crystal; symmetry; case; theory; remark; result; observed
ordered Ba0.5Sr0.5Hf0.5Ti0.5O3; I-4; -; SevenNet-0 (machine-learned potential); -; maximum phonon frequency at Γ (simulation cell) 784.3 cm⁻¹; -
Cu4O3; I4_1/amd; neutral V_Cu center (2-fold site), copper-rich, 28 atoms/cell; DFT (r2SCAN); doubtful: it includes the strain energy of another functional's geometry; energy of formation 1.23 eV; -
ScCu2N2Cl; P-6m2; -; DFT (PBEsol); without LO-TO splitting; highest Γ-point phonon frequency 409 cm⁻¹; -
15R-SiC; -; P_C center (site 1 of 5), 1-in-20 replacement; GFN1-xTB (tight binding); -; "calculated largest gap near EF 1.152 eV; calculated E_LUMO − E_HOMO 0.000 eV"; undoped SiC (15R, R3m): band gap 3.0 eV (indirect)